DFT results

PBEsol run on hydroxylated m-HfO₂(1̄11) with 2.3 terminal and 2.3 bridging OH groups per nm², band of the O-H stretch of hydrogen-bonded OH bonded to two Hf (one mode per cell) at the reacting site before the step O-H* + SiMe3Cl → O-SiMe3* + HCl, cell covering 1.3 square nanometres finished: mean length of the stretching bonds = 1.030 Å
r2SCAN+rVV10 run on β-Si₃N₄(0001) (NH₂: 6.0 nm⁻², NH: 6.0 nm⁻²), band of the antisymmetric N-H stretch of hydrogen-bonded NH2 bonded to Si (one mode per cell) at the reacting site after the step N-H* + MoF6 → N-MoF5* + HF, cell covering 1.5 square nanometres (remark: the product may have lower forms) finished: mean length of the stretching bonds = 1.013 Å, Cartesian force constant between the bond's two atoms (along the bond) = 41.4 eV/Å², hydrogen-bond length from H to N = 2.18 Å
PBEsol run on Si(110) with adsorbed H covering the rest of the surface, band of the Si-N stretch of NH2 bonded to Si (mixed with the motion of the slab's own bonds; one mode per cell) at the reacting site after the step NH3(g) → NH2* + H* (at two bonded surface atoms (bare Si and bare Si)), cell covering 1.3 square nanometres (remark: the product may have lower forms) finished: mean length of the stretching bonds = 1.738 Å
PBEsol run on OH-terminated amorphous SiO₂ (4.1 OH nm⁻²), band of the C-C stretch of CH bonded to two C (mixed with the bend of CH bonded to two C; the 2nd highest in wavenumber of 4 such; one mode per cell) at the reacting site after the step O-H* + SiPh(OMe)3 → O-SiPh(OMe)2* + MeOH, cell covering 1.5 square nanometres (remark: one small patch, and a learned potential made the glass; the product may have lower forms) finished: mean length of the stretching bonds = 1.396 Å
PBEsol run on clean Si0.5Ge0.5(001)-2×1, band of the antisymmetric As-H stretch of AsH2 bonded to Si (one mode per cell) at the reacting site after the step AsH3(g) → AsH2* + H* (at the two atoms of one dimer (bare Si and bare Si)), cell covering 2.5 square nanometres (remark: the product may have lower forms) finished: mean length of the stretching bonds = 1.536 Å
rev-vdW-DF2 run on bare Ru(0001), band of the C-N stretch of NH bonded to C and Ru (mixed with the bend of CH bonded to two C and Ru; one mode per cell) at the reacting site after the step aniline → NHPh* + H* (aniline dissociates at a bond to H), 1.0 nm² cell (remark: the product may have lower forms) finished: mean length of the stretching bonds = 1.369 Å
PBEsol run on fluorinated α-Al2O3(1-102), with 8.2 terminal F and 8.2 bridging F per nm², band of the Al-F stretch of F bonded to Al (the lower in wavenumber of 2 such; 9 modes per cell), cell covering 1.2 square nanometres finished: mean length of the stretching bonds = 1.634 Å
r2SCAN+rVV10 run on hydroxylated hexagonal La₂O₃(0001) at a coverage of 10.0 OH per nm², band of the O-H stretch of OH bonded to two La (mixed with the O-H stretch of OH bonded to three La; one mode per cell), cell covering 1.2 square nanometres (remark: one of several forms of this termination) finished: mean length of the stretching bonds = 0.962 Å, Cartesian force constant between the bond's two atoms (along the bond) = 49.5 eV/Å²
r2SCAN+rVV10 run on otherwise H-covered Ge(001)-2×1, with its top layer of Si, band of the Si-H stretch of SiH2 bonded to two Ge (the higher in wavenumber of 2 such; one mode per cell) at the reacting site before the step Cl* + H* → HCl(g) (with both atoms from the first of two neighbouring top atoms that aren't dimerised (SiH-Cl and SiH-H); each site atom also has an outer H), cell covering 2.6 square nanometres finished: mean length of the stretching bonds = 1.483 Å, Cartesian force constant between the bond's two atoms (along the bond) = 16.9 eV/Å²
r2SCAN+rVV10 run on bare Mo(110) surface, band of the C-C stretch of CH3 bonded to C (mixed with the rock of CH3 bonded to C; skeletal bend at S bonded to C and three Mo; one mode per cell) at the reacting site after the step EtSH → SEt* + H* (EtSH dissociates at a bond to H), cell covering 1.1 square nanometres (remark: the product may have lower forms) finished: mean length of the stretching bonds = 1.511 Å, Cartesian force constant between the bond's two atoms (along the bond) = 19.2 eV/Å², share of the named motion in the band = 43 %
rev-vdW-DF2 run on bare AlN(10-10), band of the antisymmetric N-C stretch of CH3 bonded to N (mixed with the skeletal bend at Al bonded to four N; one mode per cell) at the reacting site after the step SiMe3(NMe2) → SiMe3* + NMe2*, cell covering 0.9 square nanometres (remark: the product may have lower forms) finished: mean length of the stretching bonds = 1.450 Å
rev-vdW-DF2 run on hydroxylated MgO(111), with 13.1 bridging OH per nm², band of the symmetric Hf-Cl stretch of Cl bonded to Hf (mixed with the motion of the slab's own bonds; one mode per cell) at the reacting site after the step O-H* + HfCl4 → O-HfCl3* + HCl, cell covering 0.9 square nanometres (remark: the product may have lower forms) finished: mean length of the stretching bonds = 2.418 Å